Simulation summary

Compound & Space group & Case & Theory & Remark & Ionization potential (IP) [eV] \\
\hline
K$_2$Hg$_2$AsSb & P3m1 & (11$\bar{2}$0) surface plane, 4.7 Å film & DFT-HSE06 & - & 3.69 \\
strontium hydride iodide (SrHI) & - & Se$_{I}$ center in a sheet, 1 in 8 & DFT (LDA) & doubtful & 6.12 \\
ScAgTe2 & P-421m & (101) surface, 15.1 Å film & DFT-PBEsol & - & 5.11 \\
tetragonal CsAgCl$_2$ & - & (100) surface plane, 9.9 Å film & DFT (LDA) & - & 5.58 \\
Rb$_2$VSe$_5$ & C2 & (001) surface plane, 9.8 Å film & DFT-r2SCAN & not the ground state & 4.27 \\
Sn$_4$GeS$_5$Se$_5$ & Cm & nanosheet, 1 layer & HISS+SOC & doubtful & 6.98 \\
RbMgSb & P4/nmm & (100) surface plane, 17.0 Å film & DFT-HSE06 & - & 3.73 \\
NaGeP & P6$_3$mc & (11$\bar{2}$0) surface plane, 5.4 Å film & DFT (LDA) & - & 3.99 \\
Ta$_2$RuNiSi$_2$ & R3m & (11$\bar{2}$0) surface plane, 4.1 Å film & DFT-r2SCAN & - & 4.34 \\
Ba2TbNbO6 & I4/m & (100) surface, 8.9 Å film & DFT-PBEsol & - & 3.13 \\
PbFAt & P4/nmm & nanosheet, 1 layer & DFT-HSE06 & - & 6.48 \\
MgSc2SnO6 & - & (10-10) film, about 9 Å thick (on the ordered crystal's own axes) & SOGGA & - & 5.28 \\